{"compound": "titanium niobium germanide TiNb2Ge6", "space_group": "C222", "system": "(001) surface, 13.5 Å thick", "method": "DFT-r2SCAN", "surface energy [J/m2]": 1.9}
{"compound": "intermetallic LaCu4Ga6", "space_group": "P-6m2", "system": "neutral lanthanum on the copper site (LaCu) (8-fold site), pure-element reservoirs, 33-atom supercell", "method": "DFT-PBEsol", "formation energy [eV]": 2.1}